First-principles data

LaZn deposited on BP(001) / r²SCAN with HSE06 band edges (remark: this method failed its lab check) / electron barrier: 0.73 eV / hole barrier: 1.21 eV